trigonal Fe6CSb2 [P-3m1], (10-10) surface by r²SCAN -> surface formation energy 0.61 J m⁻²
tetragonal potassium niobium oxide (K2Nb5O9) [P4/mmm], (0 0 1) surface by r²SCAN -> surface formation energy 0.95 J m⁻²
monoclinic cadmium zinc telluride (CdZn4Te5) [P21] by HSE06, with r2SCAN's spin-orbit correction -> computed band-gap energy (Eg) in the PV cell 1.82 eV
cubic CsRuO4Cl [F-43m], no spin by r²SCAN -> E_f -1.14 eV/atom
monoclinic BaZnSbTe4 [Pc] by r²SCAN -> mean atomic volume 34.3 Å³/atom
TeS7 [P212121] by r2SCAN+rVV10 -> E_f 0.03 eV/atom
orthorhombic Sm-Mo-Fe compound SmMo2Fe10 [Immm] by r²SCAN -> rigidity modulus 73 GPa, Young's modulus 190 GPa
Fe4CoBe20Al5 [I-4] by PBEsol (remark: the magnetic order is undecided) -> maximum on-site magnetic moment 0.56 Bohr magnetons, magnetization 0.11 T, spin polarization ratio at the Fermi energy (absolute value) 47 %, magnetic energy difference ΔE = E_other − EFM (lowest-energy other order) 2 meV per magnetic atom